Formula  Case  Functional  Remark  Harmonic O–H stretch wavenumber [cm⁻¹]  Bond length d(O-H) [angstrom]  Bader atomic charge of H [e]
interstitial hydrogen in amorphous InGaZnO4  charge +1, hydroxyl O bonded to Zn at 1.98 Å and In at 2.20 and 2.46 Å, next O at 2.1 Å from H  r2SCAN meta-GGA  a learned potential made the glass; this method's wavenumbers just missed their lab check  3468  0.980  0.60